DFT results

Q: What does rev-vdW-DF2//r2SCAN+rVV10 give for the reaction Ir(MeCp)(chd) → Ir(chd)* + MeCp* (Ir(MeCp)(chd) = (1,3-cyclohexadiene)(methylcyclopentadienyl)iridium) at a full inhibitor layer of aniline (bound by aniline → C6H6N* + ½ H2; 5.4 per nm²) on bare Cu(111) (1.48 nm² cell) (remark: not checked against measurements; a surface atom is drawn up, over an unknown barrier; from a constrained structure, not a true saddle)?
A: The ETS relative to the separated reactants is 3.09 eV, the ETS − EIS, with the adsorbed state as initial state (IS) is 3.54 eV and the shift of the transition-state energy by the inhibitor, inhibited less uninhibited surface, each at its best site is 2.83 eV.

Task: estimate the transition-state theory on rev-vdW-DF2//r2SCAN+rVV10 result for the reaction Ru(EtCp)2 → C14H17Ru* + H* (by C-H scission, on the surface's metal atoms; Ru(EtCp)2 = bis(ethylcyclopentadienyl)ruthenium) at a full inhibitor layer of (dimethylamino)trimethylsilane (bound by SiMe3(NMe2) → SiC5H14N* + ½ H2; 2.0 per nm²), less one molecule per cell, on bare tetragonal W2N(001), of the β-Mo2N type (1.46 nm² cell, gas at 10 Pa) (remark: not checked against measurements; an unconfirmed saddle; its electronic state is in doubt; the slab has a lower form; with estimated vibrations).
Answer: Ea(from adsorbed state, 250 °C) in the Arrhenius rate law 0.53 eV, log10[k(250 °C)/s⁻¹] for the adsorbed precursor state reacting 8.0, lg(k_rev/s⁻¹), T = 250 °C 1.3 and lg of the reactive collision probability at the surface at 250 °C -2.0

Q: What does transition-state theory on r2SCAN+rVV10 give for RuO4 adsorbed on a full inhibitor layer of 1-octanethiol (bound by OctSH → C8H17S* + ½ H2; 5.6 per nm²), less one molecule per cell, on bare TiN(100) surface (1.78 nm² cell, gas at 10 Pa) (remark: not checked against measurements; the reference layer relaxed to a lower form; with estimated vibrations)?
A: The log10 of the fractional coverage of physisorbed or chemisorbed intact molecules in equilibrium with the gas at 250 °C, not counting reactions is 0.0.

Task: estimate the transition-state theory on ωB97M-V//r2SCAN+rVV10 result for the reaction C4H11O3Si* + H2 → Si(nBu)(OH)3 + H* at a full inhibitor layer of butyltrihydroxysilane (bound by Si(nBu)(OH)3 + NH2* → SiC4H11O3* + NH3; 3.4 per nm²) on amorphous Si3N4 with 4.3 NH2 and 4.3 NH per 100 Å² of surface (1.16 nm² cell, gas at 10 Pa) (remark: r2SCAN+rVV10 missed its lab check on layers' densities and losses; its edge-sharing tetrahedra may be unusually reactive; one patch of a glass that a learned potential made; the slab has a lower form).
Answer: log10 of the net rate per site in s⁻¹ at 150 °C, ignoring competing reactions -33.3, log10 of the net rate per site in s⁻¹ at 250 °C, ignoring competing reactions -26.5, log10 of the net rate per site in s⁻¹ at 350 °C, ignoring competing reactions -21.9 and log10 of the net rate per site in s⁻¹ at 450 °C, ignoring competing reactions -18.5

Q: What does r2SCAN+rVV10 give for the reaction MoCl5 → MoCl4* + Cl* at a full inhibitor layer of aniline (bound by aniline → C6H6N* + H*; 3.6 per nm²) on adsorbate-free (111) surface of CoSi2 whose outermost trilayer is Si-Co-Si (1.10 nm² cell) (remark: not checked against measurements)?
A: The ΔE_rxn (separated reactants → adsorbed products) is -2.08 eV.

Task: estimate the optB88-vdW//r2SCAN+rVV10 result for the reaction Mo(PhEt)2 → Mo(PhEt)* + PhEt (Mo(PhEt)2 = bis(ethylbenzene)molybdenum) on amorphous Si2N2O slab bearing NH2 (1.7 nm⁻²), OH (3.4 nm⁻²) and NH (3.4 nm⁻²) (1.18 nm² cell) (remark: r2SCAN+rVV10 missed its lab check on barriers; a lower path may exist; a spin crossing wasn't calculated; a structure isn't fully relaxed; crowded by its periodic images; its edge-sharing tetrahedra may be unusually reactive; one patch of a glass that a learned potential made; the products lie above the transition state; the saddle may be that of another motion; the slab has a lower form).
Answer: ETS − EIS, with the adsorbed state as initial state (IS) 2.80 eV and ETS relative to the separated reactants 1.66 eV

Q: What does transition-state theory on rev-vdW-DF2//r2SCAN+rVV10 give for the reaction [C5H13O2Si]* + MoCl5 → Cl* + [C5H13O2Si]MoCl4* at a full inhibitor layer of trimethoxy(propyl)silane (bound by Si(nPr)(OMe)3 + H* → SiC5H13O2* + CH4O; 2.5 per nm²) on amorphous HfO2 with 6.7×10¹⁴ OH/cm² (1.19 nm² cell, gas at 10 Pa) (remark: not checked against measurements; an unconfirmed saddle; its electronic state is in doubt; one patch of a glass that a learned potential made; the product can fall back, so it assumes a further step that takes 1 s; with estimated vibrations)?
A: The log10 of the net rate per site in s⁻¹ at 250 °C, ignoring competing reactions is -21.2, the log10 of the net rate per site in s⁻¹ at 400 °C, ignoring competing reactions is -19.5 and the log10 of the net rate per site in s⁻¹ at 550 °C, ignoring competing reactions is -18.4.

Task: estimate the rev-vdW-DF2//r2SCAN+rVV10 result for the reaction Hf(MeCp)2Me(OMe) → Hf(MeCp)2(OMe)* + Me* (Hf(MeCp)2Me(OMe) = methoxo(methyl)bis(methylcyclopentadienyl)hafnium) on bare Pt(111) slab (1.07 nm² cell) (remark: not checked against measurements; its electronic state is in doubt).
Answer: ΔEr for forming the adsorbed products from the non-interacting reactants, with the surface annealed -3.37 eV

Task: estimate the transition-state theory on r2SCAN+rVV10 result for MoCl5 adsorbed on a full inhibitor layer of aniline (bound by aniline + OH* → C6H6N* + H2O; 4.9 per nm²) on hydroxylated wurtzite ZnO(0001) (5.6 bridging OH/nm²) (1.44 nm² cell) (remark: not checked against measurements; the adsorbed precursor is ionized, so this holds only at about one per cell; the polar slab has an unscreened field; with estimated vibrations).
Answer: Arrhenius desorption activation energy of the intact molecule at 400 °C 0.84 eV, log10 of the pre-exponential for desorption of the adsorbed molecule without reaction, in s⁻¹, at 400 °C 16.5, decadic logarithm of the molecular desorption rate constant in s⁻¹ at 250 °C 8.4, decadic logarithm of the molecular desorption rate constant in s⁻¹ at 400 °C 10.3 and decadic logarithm of the molecular desorption rate constant in s⁻¹ at 550 °C 11.4

Task: estimate the optB88-vdW//r2SCAN+rVV10 result for the reaction [C3H2N2]H* + HfCl4 → [C3H2N2]HfCl3* + HCl at a full inhibitor layer of imidazole (bound by imidazole → C3H3N2* + ½ H2; 6.1 per nm²) on bare W(110) slab (1.48 nm² cell) (remark: not checked against measurements).
Answer: ETS relative to the separated reactants 1.17 eV, ETS − EIS, with the adsorbed state as initial state (IS) 2.30 eV, ΔE_rxn (separated reactants → adsorbed products) 0.95 eV and ΔE, separated reactants → separated products 1.26 eV

Q: What does optB88-vdW//r2SCAN+rVV10 give for the reaction O-H* + InMe3 → O-InMe2* + CH4 (InMe3 = trimethylindium) at a full inhibitor layer of aniline (bound by aniline + OH* → C6H6N* + H2O; 4.5 per nm²), less one molecule per cell, on amorphous Al2O3 with 7.2×10¹⁴ OH/cm² (1.11 nm² cell) (remark: not checked against measurements; one patch of a glass that a learned potential made; the slab has a lower form)?
A: The ETS relative to the separated reactants is 0.17 eV, the ETS − EIS, with the adsorbed state as initial state (IS) is 1.40 eV, the shift of the transition-state energy by the inhibitor, inhibited less uninhibited surface, each at its best site is 1.05 eV, the ΔE_rxn (separated reactants → adsorbed products) is -1.34 eV and the ΔE, separated reactants → separated products is -1.60 eV.

Q: What does HSE06-D3(BJ)//r2SCAN+rVV10 give for tricarbonyl(trimethylenemethane)ruthenium adsorbed on a full inhibitor layer of (dimethylamino)dimethyl(3,3,3-trifluoropropyl)silane (bound by SiMe2(C2H4CF3)(NMe2) + H* → SiC5H10F3* + C2H7N; 2.1 per nm²), less one molecule per cell, on amorphous SiO2 with 4.1×10¹⁴ OH/cm² (1.45 nm² cell) (remark: not checked against measurements; one patch of a glass that a learned potential made; the slab has a lower form)?
A: The molecular adsorption energy (negative if bound) is -0.75 eV.

Task: estimate the optB88-vdW//r2SCAN+rVV10 result for the reaction Ru(acac)2(CO)2 → Ru(acac)2(CO)* + CO (Ru(acac)2(CO)2 = bis(acetylacetonato)dicarbonylruthenium) on hydroxylated m-ZrO2(-111), bridging OH coverage 4.5 nm⁻² (1.33 nm² cell) (remark: not checked against measurements).
Answer: ΔE_rxn (separated reactants → adsorbed products) -0.81 eV, ΔE, separated reactants → separated products -0.20 eV, ΔE, separated reactants → separated products, annealed surface -0.47 eV and E_des of the gaseous product 0.61 eV

Task: estimate the transition-state theory on HSE06-D3(BJ)//r2SCAN+rVV10 result for the reaction Mo(cht)(CO)2* + H2 → MoH(cht)(CO)2* + H* (with that H on an atom that held the fragment) on amorphous MoO3 with 4.1 OH per nm² (a model of molybdenum's native oxide), carrying the product of Mo(cht)(CO)3 → Mo(cht)(CO)2* + CO (1.46 nm² cell, gas at 10 Pa) (remark: not checked against measurements; a higher saddle may lie on the way; a lower path may exist; a spin crossing wasn't calculated; one patch of a glass that a learned potential made; the adsorbed and transition states count from slightly different forms of the surface; the precursor's own reaction is doubtful; the reference surface relaxed to a lower form; the surface rearranged as it relaxed; with estimated vibrations).
Answer: log10[k(250 °C)/s⁻¹] for the adsorbed precursor state reacting -5.4

Q: What does transition-state theory on r2SCAN+rVV10 give for bis(ethylcyclopentadienyl)ruthenium adsorbed on a full inhibitor layer of aniline (bound by aniline → C6H6N* + H*; 2.7 per nm²), less one molecule per cell, on pristine NiSi(010) in the Pnma setting, where b is the smallest lattice parameter (1.13 nm² cell, gas at 10 Pa) (remark: not checked against measurements; crowded by its periodic images; the slab has a lower form; with estimated vibrations)?
A: The log10 of the fractional coverage of physisorbed or chemisorbed intact molecules in equilibrium with the gas at 250 °C, not counting reactions is -3.2.

Task: estimate the RPBE//r2SCAN+rVV10 result for the reaction MoO2Cl2 → MoOCl2* + O* on Mo(110) with a (2×1) array of threefold-coordinated O adatoms at a coverage of 0.5 ML (1.12 nm² cell) (remark: r2SCAN+rVV10 missed its lab check on barriers; a bond of the adsorbed molecule is much longer than in the gas; a higher saddle may lie on the way).
Answer: ETS − EIS, with the adsorbed state as initial state (IS) 0.21 eV